Computed values

compound & space group & case & method & theoretical bandgap [eV] \\
\hline
orthorhombic HfSnO4 & Cmmm & (001) plane strained biaxially by +0.5% & DD-r2SCANH & 4.99 \\